Compound	Symmetry	Case	Functional	Absolute Seebeck coefficient S(T = 900 K) at doping level N = 1e+18 cm⁻³ [μV K⁻¹]	Absolute Seebeck coefficient S(T = 900 K) at doping level N = 1e+19 cm⁻³ [μV K⁻¹]	Absolute Seebeck coefficient S(T = 900 K) at doping level N = 1e+20 cm⁻³ [μV K⁻¹]	Absolute Seebeck coefficient S(T = 900 K) at doping level N = 1e+21 cm⁻³ [μV K⁻¹]
Ti₂FeNiSb₂	R3m	holes	HSE06 with spin–orbit coupling	813	630	432	241